Calculated properties

Task: estimate the r2SCAN result for Y₄SiSe₃ (R3̄m) (spin-orbit: if heavy).
Answer: electrical resistivity due to phonon scattering at 300 K in the direction of highest conductivity (r²SCAN plus any spin-orbit coupling correction) 36.86 μΩ-cm, resistivity along the most resistive direction divided by that along the least resistive (r²SCAN, any spin-orbit correction included) 1.38, ρph(77 K) from Ziman's formula (r2SCAN, with any SOC correction) 7.65 μΩ-cm, (1/ρ)(dρ/dT) of the phonon-limited resistivity at 300 K in r2SCAN with any SOC correction 0.351 % per K, τ_Drude (300 K, r2SCAN, SOC-corrected where applicable) 8.2 fs and ωp (r2SCAN + SOC correction, if any) 3.83 eV

Q: What does r2SCAN give for Mg3B5C (Amm2) (spin-orbit: if heavy)?
A: The electrical resistivity due to phonon scattering at 300 K in the direction of highest conductivity (r²SCAN plus any spin-orbit coupling correction) is 4.45 μΩ-cm, the resistivity along the most resistive direction divided by that along the least resistive (r²SCAN, any spin-orbit correction included) is 1.37, the ρph(77 K) from Ziman's formula (r2SCAN, with any SOC correction) is 0.09 μΩ-cm, the (1/ρ)(dρ/dT) of the phonon-limited resistivity at 300 K in r2SCAN with any SOC correction is 0.660 % per K, the τ_Drude (300 K, r2SCAN, SOC-corrected where applicable) is 27.7 fs and the ωp (r2SCAN + SOC correction, if any) is 5.87 eV.

Task: estimate the r2SCAN result for ScZr5Be2B10 (Amm2) (spin-orbit: if heavy).
Answer: electrical resistivity due to phonon scattering at 300 K in the direction of highest conductivity (r²SCAN plus any spin-orbit coupling correction) 8.50 μΩ-cm, resistivity along the most resistive direction divided by that along the least resistive (r²SCAN, any spin-orbit correction included) 2.08, ρph(77 K) from Ziman's formula (r2SCAN, with any SOC correction) 0.51 μΩ-cm, phonon-limited (1/ρ)(dρ/dT) at T = 300 K 0.515 % per K, τ_Drude (300 K, r2SCAN, SOC-corrected where applicable) 24.5 fs and ωp (r2SCAN + SOC correction, if any) 4.37 eV

Q: What does r2SCAN give for Zr₂CH₂ (P3̄m1) (spin-orbit: if heavy)?
A: The electrical resistivity due to phonon scattering at 300 K in the direction of highest conductivity (r²SCAN plus any spin-orbit coupling correction) is 7.93 μΩ-cm, the resistivity along the most resistive direction divided by that along the least resistive (r²SCAN, any spin-orbit correction included) is 1.04, the ρph(77 K) from Ziman's resistivity formula is 0.61 μΩ-cm, the (1/ρ)(dρ/dT) of the phonon-limited resistivity at 300 K in r2SCAN with any SOC correction is 0.478 % per K, the τ_Drude (300 K, r2SCAN, SOC-corrected where applicable) is 32.4 fs and the ωp (r2SCAN + SOC correction, if any) is 4.34 eV.

Q: What does r2SCAN give for TiNb2AlB8 (P6/mmm)?
A: The electrical resistivity due to phonon scattering at 300 K in the direction of highest conductivity (r²SCAN plus any spin-orbit coupling correction) is 11.24 μΩ-cm.

Task: estimate the r2SCAN result for Ti₃YB₈ (P6/mmm) (spin-orbit: if heavy).
Answer: electrical resistivity due to phonon scattering at 300 K in the direction of highest conductivity (r²SCAN plus any spin-orbit coupling correction) 7.79 μΩ-cm, resistivity along the most resistive direction divided by that along the least resistive (r²SCAN, any spin-orbit correction included) 1.64, ρph(77 K) from Ziman's resistivity formula 0.39 μΩ-cm, (1/ρ)(dρ/dT) of the phonon-limited resistivity at 300 K in r2SCAN with any SOC correction 0.511 % per K, τ_Drude (300 K, r2SCAN, SOC-corrected where applicable) 32.1 fs and ωp (r2SCAN + SOC correction, if any) 4.13 eV

Q: What does r2SCAN give for Ni₂Ge (P6̄2m) (spin-orbit: if heavy)?
A: The electrical resistivity due to phonon scattering at 300 K in the direction of highest conductivity (r²SCAN plus any spin-orbit coupling correction) is 11.92 μΩ-cm, the resistivity along the most resistive direction divided by that along the least resistive (r²SCAN, any spin-orbit correction included) is 1.50, the ρph(77 K) from Ziman's formula (r2SCAN, with any SOC correction) is 2.53 μΩ-cm, the (1/ρ)(dρ/dT) of the phonon-limited resistivity at 300 K in r2SCAN with any SOC correction is 0.359 % per K, the Drude scattering time τ at 300 K is 19.5 fs and the unscreened plasma frequency ωp from the r²SCAN functional is 4.05 eV.

Task: estimate the r2SCAN result for CrMoC₂ (P6̄m2) (spin-orbit: if heavy).
Answer: electrical resistivity due to phonon scattering at 300 K in the direction of highest conductivity (r²SCAN plus any spin-orbit coupling correction) 9.24 μΩ-cm, resistivity along the most resistive direction divided by that along the least resistive (r²SCAN, any spin-orbit correction included) 2.06, ρph(77 K) from Ziman's formula (r2SCAN, with any SOC correction) 0.35 μΩ-cm, (1/ρ)(dρ/dT) of the phonon-limited resistivity at 300 K in r2SCAN with any SOC correction 0.553 % per K, τ_Drude (300 K, r2SCAN, SOC-corrected where applicable) 29.0 fs and ωp (r2SCAN + SOC correction, if any) 3.89 eV